- α-Zr (space group P63/mmc), (21-30) surface: r²SCAN+rVV10 surface energy 2.0 J/m2 [measured: Zr (α (hcp), P63/mmc): mean surface energy 1.9 J/m²]
- Cu2Tl2GeTe4 (space group Fmm2, no. 42): r²SCAN shear modulus 15 GPa, modulus of elasticity in tension 39 GPa
- Cu3PSe4 (space group I-42m): r²SCAN+rVV10 net magnetic moment μ 0.0 μB per atom
- La4CaN4 (space group I4/m, no. 87): r²SCAN+rVV10 (remark: the magnetic order is undecided) largest atomic magnetic moment 0.05 μ_B, magnetisation μ_0M 0.07 T, magnitude of the spin polarisation of the Fermi-level density of states 2 %
- HgCu2GeTeSe3 (space group Cm, no. 8): r²SCAN+rVV10 elongation of the Wulff polyhedron 1.03, flatness of the minimum-surface-energy crystal shape 1.1, surface area fraction of the dominant form on the equilibrium crystal shape 19 %, area-averaged γ of the equilibrium crystal shape (ECS) 0.503 J/m2, formation energy E_f of 5 nm NPs -0.141 eV per atom, Wulff crystal sphericity 0.96
- FeAg24Sb7O32 (space group P1, no. 1): r²SCAN heat of formation -0.8 eV per atom
- Sn7Rh2Sr3 (111) (space group Cmmm, no. 65): r²SCAN electron work function 3.8 eV
- orthorhombic silver indium disulfide, magnesium substituting for indium: the study of a defect (r²SCAN, against HSE06's band edges) ΔE_f of the defect at midgap under optimal growth conditions for its formation 0.46 eV
- Ta3S4 (space group P63/m), (10-10) surface: r²SCAN surface energy 0.8 J/m2
- CuMgAs (space group Pnma, no. 62): PBEsol heat of formation -0.4 eV per atom
- TiSc3O (space group Pm-3m, no. 221): r²SCAN+rVV10 net magnetic moment μ 0.0 μB per atom
- CoLa2CaO6 (space group R-3, no. 148), start: r²SCAN: spin-polarised G0W0@r²SCAN r²SCAN-based G₀W₀ offset of the lowest unoccupied d level above the conduction band edge 0.00 eV
- Mn5Si3-type Y5Si3 (0001): r²SCAN+rVV10 surface energy 1.4 J/m2
- Na2Pt3Ga5 (space group Ibam), neutral Ga vacancy, Ga-rich: r²SCAN formation enthalpy 1.6 eV
- Sc3B4 (space group R-3m): r²SCAN+rVV10 shear modulus 98 GPa, modulus of elasticity in tension 239 GPa
- matlockite-type BaIF (space group P4/nmm): EOM-CCSD mean F-center absorption energy (EOM-CCSD) 2.72 eV, lowest F-center absorption energy (EOM-CCSD) 2.66 eV, energy splitting ΔE of the F center's optical absorption band in EOM-CCSD 0.16 eV